| Crystal | Symmetry | System | Functional | Volume [Å³ per atom] |
|---|---|---|---|---|
| SiSn | R3m | - | PBE | 28 |
| Zn2CdS3 | P3m1 | - | Stillinger-Weber (force field) | 21 |
| ZnCd3S4 | Cm | uniaxial [100] strain of +1.2% | r2SCAN | 24 |
| Cs2HfCl6 | Fm-3m | -1.5% biaxial strain in the (110) plane | PET-OMat-S+D3(BJ) (machine-learned potential) | 31 |